{"formula": "silicon (Si)", "case": "chromium in an interstitial position complexed with carbon at a substitutional site, charge 0, spin 2, about Cs symmetry, nucleus: Si with 4 Si at 2.35 to 2.38 Å, 5.02 Å from the atom with the most spin, mean of 2 alike", "xc": "PBEsol on HSE06 geometries", "remark": "the isotropic part lacks core polarization", "²⁹Si Fermi contact term [MHz]": -6.24, "silicon-29 dipolar hyperfine coupling constant (A∥ − A_iso)/2 [MHz]": -0.49}
{"formula": "4H-silicon carbide", "sg": "P63mc, hexagonal", "case": "substitutional boron on the carbon site, 4H polytype, charge +1, spin 1, on the quasi-cubic site of C, about Cs symmetry, nucleus: Si with 3 C at 1.86 to 1.89 Å and 1 B at 2.01 Å, 2.01 Å from the atom with the most spin, mean of 2 alike", "xc": "PBEsol on HSE06 geometries", "remark": "the ground state is unsure; the isotropic part lacks core polarization", "²⁹Si Fermi contact term [MHz]": -3.14, "silicon-29 dipolar hyperfine coupling constant (A∥ − A_iso)/2 [MHz]": -6.75}
{"formula": "β-Si3N4", "sg": "P63/m", "case": "interstitial Fe, charge +1, spin 3/2, about S6 symmetry, nucleus: Si with 4 N at 1.72 to 1.75 Å, 2.8 Å from the atom with the most spin, mean of 6 alike", "xc": "PBEsol on HSE06 geometries", "remark": "the isotropic part lacks core polarization", "²⁹Si Fermi contact term [MHz]": 0.11, "silicon-29 dipolar hyperfine coupling constant (A∥ − A_iso)/2 [MHz]": -0.51}
{"formula": "α-quartz silica", "sg": "P3221, trigonal", "case": "hydrogen in an interstitial position complexed with fluorine in an interstitial position, charge +1, spin 1/2, about C1 symmetry, nucleus: Si with 4 O at 1.60 to 1.81 Å and 1 F at 1.63 Å, 1.81 Å from the atom with the most spin", "xc": "HSE06 hybrid DFT", "remark": "HSE06, which gave the structure, may spread the hole too far; the isotropic part lacks core polarization", "²⁹Si Fermi contact term [MHz]": 21.5, "silicon-29 dipolar hyperfine coupling constant (A∥ − A_iso)/2 [MHz]": -1.00}